Simulation summary

When Ta2WMo8 [C2/m] is calculated with r2SCAN, the spectral reflectance R(λ) at 450 nm is 59 %, the spectral reflectance R(λ) at 550 nm is 58 %, the spectral reflectance R(λ) at 633 nm is 60 % and the spectral reflectance R(λ) at 650 nm is 61 %.